Calculated properties

| formula | symmetry | case | theory | result |
|---|---|---|---|---|
| HfO2 | C2/m | - | GGA-PBEsol | lowest optical phonon at the zone centre (negative if imaginary) 121.5 cm⁻¹ |
| In₂CuAgTe₄ | I-4, tetragonal | - | r²SCAN | lowest optical phonon at the zone centre (negative if imaginary) 39.80 cm⁻¹; mean lattice thermal conductivity at 300 K 3.497 W/(m K); lattice thermal conductivity across the c axis at 300 K 3.506 W/(m K); lattice thermal conductivity along the c axis at 300 K 3.479 W/(m K); mean lattice thermal conductivity at 300 K with a single isotope of each element 3.514 W/(m K) |
| Cu₂BeCl₄ | I-42m, tetragonal | - | HSE03 | lowest optical phonon at the zone centre (negative if imaginary) 58.58 cm⁻¹ |
| Al₅P₂As₃ | Cm, monoclinic | under 6 GPa pressure | GGA-PBEsol | lowest optical phonon at the zone centre (negative if imaginary) 75.06 cm⁻¹ |